First-principles data

r2SCAN run on hafnium mononitride (Fm-3m), bismuth diffusion via vacancies, substituting for Hf, as a complex with a vacant Hf site (remark: this method missed its lab check) finished: activation energy of diffusion at a fixed vacancy concentration = 4.02 eV
BEEF-vdW on rev-vdW-DF2 geometries run on uncoated θ-TaN(0001) whose outermost layer is Ta, ordered monolayer of the phosphonic acid C8H19O3P (R-PO(OH)2 → RPO3H* + ½ H2, R = octyl) (remark: not checked against measurements; the uncoated surface has a lower, rebuilt form; a small difference, which magnifies errors; at one density or more, a head's P has sunk onto the metal, so it's no plain phosphonate; at one density or more, a packing that reacted further is lower, so the layer may not last; at one density or more, a proton has passed between the heads, so the equation gives their average form) finished: grafting energy per additional molecule between grafting densities of 3.36 and 3.84 nm⁻² (negative = favourable) = -4.7 eV, grafting energy per additional molecule between grafting densities of 3.84 and 4.48 nm⁻² (negative = favourable) = -2.2 eV
r2SCAN run on 2H-aluminum nitride, titanium dopant on an aluminum site (Ti_Al), charge state -1, 2 unpaired electrons finished: distance between Ti and its 3 nearest N neighbours = 2.06 angstrom, spring constant along the Ti–N axis for each of the 3 nearest N atoms = 9.1 eV/Å², d(Ti–N) for the 4th nearest N atom = 2.22 angstrom, k_stretch(Ti–N) for the 4th nearest N = 4.4 eV/Å²
r2SCAN run on boron arsenide (F-43m), strained along the (100) plane normal, no lateral cell relaxation (remark: on a k-mesh that may miss the band edges) finished: theoretical E_gap (tensile strain = 15%) = 0.48 eV, theoretical E_gap (tensile strain = 18%) = 0.33 eV, theoretical E_gap (tensile strain = 21%) = 0.17 eV, theoretical E_gap (tensile strain = 24%) = 0.00 eV, theoretical E_gap (tensile strain = 27%) = 0.00 eV, theoretical E_gap (tensile strain = 30%) = 0.00 eV
r2SCAN ΔSCF run on amorphous indium gallium oxide with an atomic In:Ga ratio of 2:1, In atom (with a share of the trapped electrons; neighbours O at 2.17, 2.21, 2.23, 2.34 and 2.37 Å; nearest metal Ga at 3.08 Å; 1.86 Å from the defect) at an O vacancy (charge 0; the missing O was bonded to 2 In and 1 Ga; nearest metals Ga at 1.5 Å, In at 1.9 Å, In at 2.4 Å, In at 3.2 Å and Ga at 3.3 Å) (remark: not checked against measurements; a learned potential made the glass) finished: In 3d BE shift vs. mean In BE of the defect-free film = -0.47 eV
PBE0-D3(BJ)//ωB97X-D3(BJ) run on the gas-phase dissociative electron attachment e⁻ + Ni(OH)(hfac) → Ni(OH)⁻ + hfac, hfac: hexafluoroacetylacetonato (remark: not checked against measurements; a ground state's spin is unsure) finished: E_th (thermochemical, 0 K) = 3.31 eV
HSE06 run on wurtzite GaN with 4.17% Sr and 4.17% Ge on the cation sublattice, zero external stress, random alloy modelled by one Ga44Sr2Ge2N48 SQS (remark: not checked against measurements) finished: a lattice parameter = 3.213 angstrom, cell length c = 5.218 angstrom
HSE06 run on beta-gallia (C2/m), zirconium–calcium complex (Zr_Ga–Ca_Ga), charge +1, spin 1/2, on the Ga site with 6 O at a mean 2.00 Å and the Ga site with 6 O at a mean 2.00 Å, about C1 symmetry, nucleus: O with 3 Ga at 1.86 to 1.95 Å, 2.74 Å from the atom with the most spin finished: spin-up minus spin-down p occupation in the atom's PAW sphere = 0.039 electrons
HSE06-D3(BJ)//r2SCAN+rVV10 run on CoO bulk phase (Fm-3m), etch reaction CoO(s) + 2 HCl(g) + 2 PMe3(g) → CoCl2(PMe3)2(g) + H2O(g) (remark: only r2SCAN+rVV10 has a lab check's verdict; another spin state is close in energy) finished: net reaction energy per atom removed = -2.24 eV
r2SCAN run on amorphous gallium zinc oxide with an atomic Ga:Zn ratio of 1:5, Zn atom (bonded to 4 O; 3.98 Å from the defect) at an O vacancy (charge 0; the missing O was bonded to 2 Ga and 1 Zn; nearest metals Ga at 1.6 Å, Ga at 1.8 Å, Zn at 2.5 Å, Zn at 3.0 Å and Zn at 3.4 Å) (remark: not checked against measurements; a learned potential made the glass; with the core hole its sign may differ) finished: initial-state Zn 1s core-level binding energy shift relative to the Zn average in the defect-free film = 0.17 eV, initial-state chemical shift of the Zn 1s XPS binding energy from the same atom's defect-free value = -0.01 eV
r2SCAN run on amorphous 1:4:1 indium-gallium-zinc oxide, O atom (bonded to 2 Ga and 1 Zn; 2.93 Å from the defect) at an O vacancy holding two H (charge 0; as two H on metals; the missing O was bonded to 3 Ga; nearest metals Ga at 2.1 Å, Ga at 2.3 Å, Ga at 2.9 Å, Zn at 3.0 Å and Ga at 3.2 Å) (remark: such values missed their lab check; a learned potential made the glass; includes a lasting rearrangement of the glass; the sign means little, as η is near 1) finished: ¹⁷O quadrupolar coupling constant C_Q = 3.53 MHz, electric-field-gradient (EFG) asymmetry η = 0.96
ωB97X-D3(BJ) run on gaseous BMe2(Me-amd)⁺, doublet, cation of: (N,N'-dimethylacetamidinato)dimethylborane finished: zero-point energy = 5.706 eV
LAK on r2SCAN geometries run on amorphous In-Ga oxide (In:Ga = 3:1), H atom (neighbours In at 1.84 Å (which has 5 O), In at 2.06 Å (5 O); nearest O at 2.44 and 2.75 Å) at interstitial H (charge -1; as H on metal; nearest metals In at 1.8 Å, In at 2.1 Å, In at 2.8 Å, In at 2.9 Å and In at 3.5 Å) (remark: such values missed their lab check, which had only other elements; a learned potential made the glass; usually not the lowest form at this charge) finished: NQCC C_Q for ²H = 0.055 MHz, electric-field-gradient (EFG) asymmetry η = 0.20
HSE06 on r2SCAN geometries run on amorphous gallium zinc oxide with an atomic Ga:Zn ratio of 5:1, Ga atom (bonded to 4 O; 2.70 Å from the defect) at interstitial H (charge +1; as a hydroxyl; nearest metals Ga at 2.3 Å, Ga at 2.4 Å, Ga at 2.7 Å, Ga at 2.9 Å and Ga at 3.0 Å) (remark: such values missed their lab check; a learned potential made the glass; the sign means little, as η is near 1) finished: ⁷¹Ga QCC (C_Q) = 12.8 MHz
LAK on r2SCAN geometries run on In2O3:Pb (Ia-3, [Pb] = 4.8×10²⁰ cm⁻³, 1.56% of In sites), neutral impurity under periodic boundary conditions, site surrounded by 6 O, site-symmetry group 2, cell held at the undoped r2SCAN lattice, without spin-orbit coupling (remark: the same calculation in HSE06 missed its lab check; another form is close in energy, and other methods may prefer it; the Fermi level is uncertain) finished: E_F − E_V = 2.445 eV, doping-induced increase in optical bandgap = 0.536 eV
HSE06 run on alpha-aluminium oxide (R-3c), zirconium–magnesium complex (Zr_Al–Mg_Al), charge -1, spin 1/2, about C1 symmetry, nucleus: Zr with 6 O at 1.97 to 2.21 Å, part of the defect and with the most spin (remark: hardly checked against measurements for such a metal; the orbital term is left out, and may be large; the isotropic part lacks core polarization) finished: ⁹¹Zr dipolar hyperfine term T (A∥ = a_iso + 2T) = 27.1 MHz
r2SCAN+rVV10 run on polar orthorhombic (Pca21) HfO2 with Ba on 6.25% of the cation sites and Ta on 12.5% of the cation sites, stress-free, one quasi-random Hf26Ta4Ba2O64 cell finished: calculated density = 10.231 g/cm^3, effective polar phonon frequency = 289 cm^-1
LAK on r2SCAN geometries run on amorphous Ga-Zn oxide (Ga:Zn = 1:1), O atom (bonded to 2 Ga and 2 Zn; 3.21 Å from the defect) at an O vacancy (charge 0; the missing O was bonded to 1 Ga and 3 Zn; nearest metals Zn at 1.6 Å, Zn at 1.6 Å, Zn at 1.9 Å, Ga at 2.2 Å and Ga at 3.2 Å) (remark: such values missed their lab check; a learned potential made the glass) finished: ¹⁷O quadrupolar coupling constant C_Q = 1.39 MHz
HSE06 run on hexagonal gallium(III) nitride, zinc–scandium complex (Zn_Ga–Sc_Ga), charge 0, spin 1/2, about Cs symmetry, nucleus: Ga with 4 N at 1.94 to 1.95 Å, 4.43 Å from the atom with the most spin, mean of 2 alike (remark: the isotropic part lacks core polarization) finished: gallium-69 hyperfine parameter along the principal axis of weakest coupling = -9.71 MHz, intermediate-magnitude principal value of the ⁶⁹Ga hyperfine tensor = -12.0 MHz, ⁶⁹Ga A-tensor eigenvalue of largest magnitude = -12.3 MHz
HISS run on interstitial H near the SiO2/Al0.25Ga0.75N interfaces on both polar faces, SiO2 on N-face Al0.25Ga0.75N(000-1), interface 2, 4.8 Å deep in the Al0.25Ga0.75N, 1 N neighbours for q = +1, 3 Al for q = -1 (remark: one site in one model; shallow levels aren't counted) finished: equilibrium charge state with E_F = E_VBM of Al0.25Ga0.75N = 1 e, favored charge state under n-type-limit conditions, E_F = E_C of Al0.25Ga0.75N = -1 e
r2SCAN+rVV10 run on lone Ir ad-atom on Pd(111) (remark: this method missed its lab check on metal adatoms; the slab's magnetism may be an artefact) finished: ΔE_ads from the free atom (negative = exothermic) = -4.542 eV
DD-r2SCAN run on bixbyite indium sesquioxide (Ia-3), calcium dopant on an indium site (Ca_In), on In bonded to 6 O at 2.18 Å on average, magnetization 2 μB per cell at charge +1 and 1 μB per cell at charge 0 (remark: the same atoms are lower as another defect; such values missed their lab check) finished: ħΩ (charge +1, +1/0 configuration coordinate) = 25 meV, E_rel (q = 0, from the q = +1 geometry) = 1.37 eV, Huang–Rhys factor in charge state 0, starting from the geometry of charge state +1 = 39, ħΩ (charge 0, +1/0 configuration coordinate) = 32 meV, full width at half maximum of the emission band at 0 K for electron capture at charge +1 = 0.52 eV
dielectric-dependent r2SCAN hybrid on r2SCAN geometries run on germanium (Fd-3m), Au substituting for Ge at the 90° Shockley partial, Burgers vector 1/6⟨112⟩, line along ⟨110⟩, glide plane (111), core structure: glide set, with the double-period reconstruction, one defect per 16.1 Å of line (remark: the same calculation in r2SCAN missed its lab check in Si; an electronic state is unsure) finished: E_b to the dislocation (q = -1, E_b > 0 attractive) = 1.35 eV
r2SCAN+rVV10 run on initially bare ZrN(100), after adsorbing 1.2 H per nm², reaction 1/2 H2(g) → H(surface), 0.84 nm² cell (remark: not checked against measurements) finished: average reaction energy from zero to this coverage = -0.28 eV